At the RPBE level, B diffusion within the Σ5 symmetric tilt grain boundary with (210) boundary plane and [001] tilt axis in fcc Ir (remark: the same calculation in r2SCAN missed its lab check) shows a solute segregation energy from the preferred site in bulk iridium (negative for binding) of -1.68 eV.

According to PBEsol ΔSCF on r2SCAN+rVV10 geometries, a C atom (in C11H20O2; bonded to 4 C; C-C 1.53 to 1.57 Å) of reacted 2,2,6,6-tetramethyl-3,5-heptanedione (enol) (inserted into a surface Si-N bond) on non-crystalline Si3N4 functionalized with NH2 at 4.3 groups/nm² and NH at 4.3 groups/nm² (adsorbate coverage of 0.43 per nm²) (remark: not checked against measurements; one small patch, and a learned potential made the glass; the surface is metastable, as it has a lower form; other products may be lower) has a core-level C 1s binding-energy shift (relative to C bonded to 4 C in gaseous Hthd, 1.53, 1.53, 1.54 and 1.54 Å from its heavy neighbours) of -1.70 eV.

According to HSE, a carbon interstitial next to a phosphorus substitutional on carbon in 4H-carborundum (space group P63mc) (C(h) site, total magnetization 0 μ_B (q = +3) and 1 μ_B (q = +2), metastable structure at q = +2) (remark: it has rearranged away from the named sites; the pair isn't bound at some charges; such barriers missed their lab check, and real ones can be far lower) has an Eb (Marcus), electron capture, q = +3 of 0.19 eV, a classical activation energy for hole capture at charge +2, from the CC diagram of 0.27 eV and a hole capture barrier from Marcus theory (initial charge state +2) of 0.36 eV.

According to r2SCAN on r2SCAN+rVV10 geometries, a surface Al atom (bonded to 9 Al, and to Cl of the adsorbate; 0.1 Å above the adsorbate-free surface's top heavy atom) beside the adsorbed product of the step BCl3 → BCl2* + Cl* on pristine aluminum (111) substrate (adsorbate coverage of 0.91 per nm²) (remark: the product may have lower forms) has a Bader effective charge of aluminum in the ground state of 0.44 e and a final-state partial charge on Al from Bader analysis, including the charge of the core hole of -0.84 e.

According to GGA-PBEsol, rutile-type TiO2 with 1 substitutional Dy on the Ti sublattice and 1 interstitial H per 16-formula-unit cell (space group P1, lowest-energy configuration sampled, fully relaxed at zero pressure, a ≤ b in the parent rutile frame) (remark: not checked against measurements; the rutile cell can't hold a distortion that may lower it; undoped rutile TiO2 comes out much too soft; includes local shifts around the defects) has an average polar displacement of Ti along a of 0.018 Å, a mean polar off-centring of titanium along the b axis of 0.022 Å and a mean Ti polar displacement along the c axis of 0.042 Å.

At the DD-PBE0 on HSE06 geometries level, an oxygen vacancy next to a magnesium substitutional on titanium in rutile (titanium(IV) oxide) (charge -1, spin 1/2, about C1 symmetry, nucleus: Ti with 6 O at 1.97 to 2.05 Å, with the most spin) (remark: hardly checked against measurements for such a metal; much of the isotropic part may be the PAW potential's error; the orbital term is left out, and may be large) shows a ⁴⁷Ti isotropic hyperfine coupling constant of 22.4 MHz.

At the harmonic transition-state theory on r2SCAN+rVV10//rev-vdW-DF2 level, the reaction Al(C2H5)3* → Al(C2H5)2* + C2H5* on Al-terminated θ-CuAl2(001) precovered with 1.1 iPr-amd per nm² (1.83 nm² cell, iPr-amd: N,N'-diisopropylacetamidinate) (remark: the same calculation in rev-vdW-DF2 missed its lab check on clean surfaces' barriers; no saddle was found on the path; may be too fast, as any rise to the separated fragments isn't counted) shows a log10 of the probability of reaction per impinging gas molecule at 300 °C, provided the layer does not block it of 0.0.

At the HSE level, a nitrogen substitutional on oxygen next to a hafnium substitutional on zirconium in m-zirconium oxide (charge +2, spin 1/2, on the O site with 3 Zr at a mean 2.09 Å, about C1 symmetry, nucleus: O with 1 Hf at 2.06 Å and 2 Zr at 2.08 to 2.13 Å, 2.71 Å from the atom with the most spin) shows a ¹⁷O HFC principal value Aii (lowest in magnitude) of -4.04 MHz, an intermediate-magnitude principal value of the ¹⁷O hyperfine tensor of -4.10 MHz, a ¹⁷O HFC principal value Aii (greatest in magnitude) of -17.3 MHz and a core-polarization contribution to the ¹⁷O isotropic hyperfine coupling constant of 3.46 MHz.

At the optB86b-vdW level, bilayer GaSe-structure Ga2SeTe in AbbA BaaB stacking with Se faces meeting at the interface (Te-Ga-Ga-Se below, Se-Ga-Ga-Te above) (stacking sequence read from the bottom up, capital letters denote anions) (remark: not checked against measurements) shows an E_VBM − E_vac (top side) of -5.152 eV and a CB edge position vs. top vacuum level of -4.117 eV.

According to DLPNO-CCSD(T)/CBS//B3LYP-D4 plus ωB97M-V/SMD solvation with no outer waters, Sn(C2H4O2)(OH)(H2O)2+ + C2H3O2- = Sn(C2H3O2)2(H2O)2 + H2O (aqueous) (ligand, in any protonation state: acetate) (remark: the same calculation in ωB97M-V/SMD missed its lab check; the method's mean absolute error on like measurements is 9.5 log units) has a log stability constant (log₁₀ K) at 25 °C of 10.0.

According to PBEsol (partly with r2SCAN force constants) + T-matrix and Boltzmann transport, a magnesium interstitial in zinc-blende gallium(III) antimonide (space group F-43m) (charge state +2, free-carrier scattering neglected, defect concentration 1 × 10²⁰ cm⁻³) (remark: the same calculation in r2SCAN missed its lab check on dopants that give free carriers; the defect's scattering is probably a little low; the host's gap nearly or wholly closes in this functional) has a LTC at 300 K with the defect modelled as massless and altering only the interatomic force constants of 23.8 W/(m·K).

At the r²SCAN level, vacancy-assisted zirconium migration in niobium subnitride (Nb2N) (space group P-31m) (occupying the Nb lattice site, associated with a missing Nb atom) (remark: not checked against measurements) shows a solute–vacancy binding enthalpy at 0 K (positive when the pair is bound) of 0.01 eV.

According to PBEsol on HSE06 geometries, a silver substitutional on titanium in antiferrodistortive strontium titanium oxide (charge -2, spin 1/2, about Ci symmetry, nucleus: Ag with 6 O at 2.07 to 2.24 Å, part of the defect and with the most spin) (remark: transition-metal guests' couplings missed their lab check; some of the distortion may be the host's own; the orbital term is left out, and may be large) has an isotropic hyperfine coupling constant of ¹⁰⁷Ag of 44.1 MHz and a ¹⁰⁷Ag dipolar hyperfine coupling T (A∥ = a_iso + 2T) of -28.1 MHz.

According to HSE, missing oxygen atom in amorphous In-Ga-Zn oxide with In, Ga and Zn in the atomic ratio 1:1:2 (average over 4 sites, each O site surrounded by 2 In + 2 Zn) (remark: a learned potential made the glass; not checked against measurements; the RPA puts such levels lower in energy; some of its traps are shallow in r2SCAN, and may ionise in a larger cell) has a (+2/0) thermodynamic transition level below the conduction band edge of 0.06 eV.

At the LAK on r2SCAN geometries level, a Zn atom (bonded to 4 O at 1.90 to 2.09 Å) in amorphous InZnO_x (In/Zn = 1/2) (undefected host, quenched structure no. 6) (remark: such values missed their lab check; a learned potential made the glass) shows a zinc-67 quadrupolar coupling C_Q of 26.3 MHz.

According to r2SCAN+rVV10//rev-vdW-DF2, Si2H6 adsorbed on Si-terminated tetragonal MoSi2(112) precovered with 4.0 PF3 per nm² (1.24 nm² cell) (remark: the same calculation in rev-vdW-DF2 missed its lab check on clean surfaces; the surface itself rearranges; the layer rearranges into a lower form than its reference; an adsorbed state may be short-lived; the layer has a lower arrangement that the search missed; the search may have missed a lower arrangement of the layer) has an energy of adsorption (negative = exothermic) of -0.53 eV and a change in E_ads with respect to the pristine surface (positive = less strongly bound) of -0.15 eV.

At the r2SCAN+rVV10 level, the etch step CH3F(g) → CH3 (on 3 Ti) + F (on 3 Ti) (CH3F breaking its C-F bond) on Ti-terminated TiN(111) surface, free of adsorbates (lateral cell area of 0.93 nm²) (remark: not checked against measurements; its electronic state is in doubt; r2SCAN+rVV10's magnetism here may be an artefact) shows a pre-reaction adsorption energy, negative for a bound state of -0.52 eV and a ΔE from the separated reactants to the product of -4.73 eV.

According to ωB97M-V/C-PCM//B3LYP-D4 with no outer waters and a literature proton hydration energy, Ta(C2H3O2)2(OH)3(aq) + H2O = TaO(C2H3O2)2(OH)2(H2O)⁻ + H⁺ (ligand, in any protonation state: acetate) (remark: the same calculation in ωB97M-V/SMD missed its lab check) has an acid dissociation exponent at 25 °C of 4.3.

At the r²SCAN level, an H atom (of a hydroxyl; nearest O at 0.978 and 2.08 Å; its O has In at 2.15 Å (which has 5 O), In at 2.34 Å (6 O), In at 2.52 Å (5 O)) at interstitial H (charge +1; as a hydroxyl; nearest metals In at 2.6 Å, In at 2.7 Å, In at 2.8 Å, In at 2.9 Å and Ga at 3.1 Å) in amorphous InGaZnO_x (In/Ga/Zn molar ratio 4/2/3) (remark: such values missed their lab check, which had only other elements; a learned potential made the glass) shows a C_Q(²H) of 0.260 MHz and a ηQ of 0.06.

According to r2SCAN+rVV10 on rev-vdW-DF2 geometries, an ordered monolayer of the thiol C6H6S (R-SH → RS* + ½ H2, R = phenyl) on pristine (110) facet of Mo (Γ = 4.09 molecules nm⁻², 2/cell) (remark: not checked against measurements; a ring has leant over, and binds through its carbons) has an energy of reaction per attached molecule starting from the unfunctionalised substrate and the gas (negative if downhill) of -3.00 eV.

At the RPBE//rev-vdW-DF2 level, Al-terminated D0₂₃-ZrAl3(110) with adsorbed Al(CH3CH(CH2)CH3)Br2 (remark: the same calculation in rev-vdW-DF2 missed its lab check on binding energies) shows a harmonic-oscillator adsorption free energy at 10 Pa, 200 °C of 0.42 eV, a harmonic-oscillator adsorption free energy at 10 Pa, 300 °C of 0.71 eV and a harmonic-oscillator adsorption free energy at 10 Pa, 400 °C of 0.99 eV.

According to r2SCAN+rVV10, the etch step (*O)3Si(OH) + HF(g) → (*O)2SiF(OH) + *OH (HF breaking the Si-O back bond, with a neighbouring group of the surface as the proton's relay) on amorphous SiO2 with 4.1 OH per nm² (at a site where one Si atom starts bonded to O at 1.60, O at 1.63, O at 1.64, O at 1.64 Å, 1.45 nm² cell) (remark: this method missed its lab check on barriers; a higher saddle may lie on the way; a lower path may exist; one patch of a glass that a learned potential made; one site of one small amorphous model; the saddle covers only a later part of the step; the saddle covers only part of the step; the surface is metastable, as it has a lower form) has an activation barrier in the reverse direction of 1.60 eV.

At the transition-state theory with Eckart tunneling on ωB97M-V//ωB97X-D3(BJ) level, the gas-phase ligand exchange NbCp(CO)4 + AlCl3 → NbCl(CO)4 + AlCpCl2 (remark: not checked against measurements; in ωB97M-V at 300 °C it's limited by the products' separation, so only an upper bound; one step's saddle wasn't found in DFT) shows a log10 rate constant (cm3 molecule-1 s-1, 100 °C, high-P limit) of -30.9, a log10 rate constant (cm3 molecule-1 s-1, 200 °C, high-P limit) of -26.1, a log10 rate constant (cm3 molecule-1 s-1, 300 °C, high-P limit) of -23.0 and a log10 rate constant (cm3 molecule-1 s-1, 400 °C, high-P limit) of -20.9.

According to r2SCAN+rVV10, the reaction Si-N + HBr → Si-Br + H-N of one molecule with one Si-N bond in Hf2Si2O5N2 (amorphous) (at one 1.78 Å bond picked for a low product and as typical, with the attacked Si bonded to 3 O and 1 N, and the leaving N to 3 Si at angles of 116° and 120° to the bond, with the molecule beside it, before it reacts) (remark: a learned potential made the glass; other bonds change too) has a d(Si–N) between the attacked and leaving atoms of 1.84 Å, a r(Si_attacked–Br_molecule) of 2.75 Å, an interatomic distance between the reacting molecule's Br and the migrating H of 1.45 Å and a N···H distance (leaving atom to transferred atom) of 2.11 Å.

At the G0W0@ωB97X-D3(BJ)//ωB97X-D3(BJ) level, gaseous TiCl3(OPh) (name: trichloro(phenoxo)titanium) (remark: not checked against measurements) shows an ionisation energy of occupied level 25, counted from the highest, degenerate levels grouped of 24.5 eV, an ionisation energy of occupied level 26, counted from the highest, degenerate levels grouped of 26.7 eV and an ionisation energy of occupied level 27, counted from the highest, degenerate levels grouped of 31.8 eV.

At the HSE06 on r2SCAN geometries level, Ni interstitial in a-SrTiO3 (+1 charge state, Fermi level at the middle of the gap, averaged over supercells using the most stable site in each) (remark: not checked against measurements; a learned potential made the glass) shows an E_sol (ref. free Ni atom) of -3.47 eV.

At the BEEF-vdW on rev-vdW-DF2 geometries level, an ordered monolayer of the sulfonic acid C6H6O3S (R-SO3H → RSO3* + H*, R = phenyl, H* on a surface anion) on bare RuO2(110) (remark: this kind of calculation missed its lab check; r2SCAN+rVV10's magnetism here may be an artefact; at one density or more, not every molecule is bonded to the surface; at one density or more, without spin, though the layer may be magnetic) shows a coverage Γ of lowest E per molecule (tested at 2.55, 3.4 and 5.1) of 2.55 molecules/nm².

At the r2SCAN molecular dynamics level, the recoil ejection of H from the surface of Si(110), with one H on each top Si atom, then modified (added H: 1.6 per nm²) (kick along the outward normal to the H atom, which has 1 H-Si bond to the surface and is outermost, 1.25 nm² cell at 0 K) (remark: this method missed its lab check on differences between elements' cohesive energies; from the kinematics of one elastic head-on hit from behind, so not a sputtering threshold) shows a kinematic minimum of the He ion energy for producing the threshold recoil of 5.90 eV, a kinematic minimum of the Ne ion energy for producing the threshold recoil of 20.9 eV, a kinematic minimum of the Ar ion energy for producing the threshold recoil of 39.5 eV, a kinematic minimum of the Kr ion energy for producing the threshold recoil of 80.7 eV, a kinematic minimum of the Xe ion energy for producing the threshold recoil of 125 eV and a minimum electron kinetic energy needed to reach the recoil threshold of 1.74 keV.

According to HSE, Nb on Hf's site next to Si on Hf's site in monoclinic HfO2 (space group P21/c) (in its lowest form at each charge) (remark: the supercell may bias an open shell's anisotropy; not checked against measurements) has an E_f(strained) − E_f(unstrained) for q = -1 at EF = E_VBM, hydrostatic ΔV/V0 = -1.5% of -84 meV, an E_f(strained) − E_f(unstrained) for q = -1 at EF = E_VBM, hydrostatic ΔV/V0 = +1.5% of 104 meV, a formation enthalpy change of the defect in charge state -1 with -2% equibiaxial strain in the (001) plane, Fermi energy at the valence-band edge of -470 meV, a formation enthalpy change of the defect in charge state -1 with +2% equibiaxial strain in the (001) plane, Fermi energy at the valence-band edge of 372 meV, a ΔE^f (q = -1, EF = Ev, σ ∥ [100], ε = -1%) of 2 meV and a ΔE^f (q = -1, EF = Ev, σ ∥ [100], ε = +1%) of 4 meV.

At the r2SCAN+rVV10 level, non-centrosymmetric orthorhombic HfO2 (Pca2_1) with a cation-site La fraction of 12.5%, a compensating O-site vacancy fraction of 3.12% and the dopants filling neighbouring cation sheets one at a time perpendicular to the a direction (no applied stress or strain, modeled with a Hf28La4O62 cell) shows a CN_eff(La) of 6.7, an average length of bonds to La of 2.402 Å, a CN_eff(Hf) of 6.5, an average length of bonds to Hf of 2.129 Å, a CN_eff(O) of 3.2 and an average length of bonds to O of 2.140 Å.

At the r2SCAN ΔSCF level, an O atom (neighbours Zn at 1.89 Å (which has 4 O), Zn at 1.96 Å (4 O), Zn at 2.00 Å (5 O), Zn at 2.18 Å (5 O)) in amorphous In-Zn oxide (In:Zn = 1:5) (defect-free, quenched sample 4) (remark: not checked against measurements; a learned potential made the glass) shows an O 1s binding energy relative to the average for oxygen in the defect-free film of -0.20 eV.

At the LAK on r2SCAN geometries level, an O atom (bonded to 1 Ga and 2 Zn; 3.23 Å from the defect) at interstitial H (charge -1; as a hydroxyl; nearest metals Ga at 2.4 Å, Ga at 2.5 Å, Ga at 2.6 Å, Ga at 2.8 Å and Zn at 3.0 Å) in amorphous GaZnO_x (Ga/Zn = 2/1) (remark: such values missed their lab check; a learned potential made the glass; metals trap two of the electrons; includes a lasting rearrangement of the glass; the sign means little, as η is near 1) shows an electric quadrupole coupling constant C_Q of the O-17 nucleus of -4.09 MHz.